Calculated properties

compound & symmetry & case & method & remark & ²⁹Si a$_{iso}$ [MHz] & anisotropic ²⁹Si hyperfine constant b (A∥ = a + 2b) [MHz] \\
\hline
4H-silicon carbide & P6$_{3}$mc, hexagonal & Cu on the Si site ($\mathrm{Cu_{Si}}$), 4H polytype, charge 0, spin 3/2, on the hexagonal site of Si, about C3v symmetry, nucleus: Si with 4 C at 1.86 to 1.89 Å, 3.09 Å from the atom with the most spin, mean of 6 alike & r²SCAN on HSE06 geometries & the isotropic part lacks core polarization & 4.55 & -0.52 \\
silicon-I & - & interstitial Hf atom ($\mathrm{Hf_{i}}$), charge 0, spin 1, about C3v symmetry, nucleus: Si with 4 Si at 2.33 to 2.35 Å, 4.54 Å from the atom with the most spin, mean of 6 alike & r²SCAN on HSE06 geometries & the ground state is unsure; sensitive to the k-mesh; the isotropic part lacks core polarization & -10.4 & -0.09 \\